Sc2Mn2FeCo3C2 (space group Fmmm) by HSE12 (remark: doubtful: it includes the strain energy of another functional's geometry) => mixing energy relative to ScMnCo2C and ScMnFe2C in the P4/mmm structure 15.22 meV/atom